Calculated properties

Cr5V3 (P4/mmm, No. 123), +1% isotropic strain within the (110) plane | rMS-RPBEl | electronic DOS in a window of about ±0.2 eV centered on the Fermi energy 0.619 states/eV per atom
SnMgGeO5 (C2/c, No. 15) | SevenNet-l3i5 (machine-learned potential) | formation energy from the elements -1.86 eV atom⁻¹
Sn2CdPb5S8 (Cm, No. 8) | DFT-r2SCAN | formation energy from the elements -0.60 eV atom⁻¹
dolomite (MgCaC2O6), +1.6% uniaxial strain parallel to [11-20] | DD-r²SCANH | theoretical bandgap energy 9.75 eV
CuAuPd6 (P4/mmm, No. 123), +1.2% uniaxial strain parallel to [001] | DFT-r2SCAN (remark: doubtful) | electronic DOS in a window of about ±0.2 eV centered on the Fermi energy 0.979 states/eV per atom
TaSSe (R3m, No. 160) | rev-vdW-DF2 | formation energy from the elements -1.00 eV atom⁻¹
Mn4CoAl5 (P4/mmm) | HLE17 | electronic DOS in a window of about ±0.2 eV centered on the Fermi energy 0.569 states/eV per atom | spin polarization near the Fermi level -44.55 % | maximum spin magnetic moment on a single atom 3.294 μ_B
AlPb2Co3 (I4/mmm, No. 139) | DFT-r2SCAN | net magnetic moment μ 0.42 μB per atom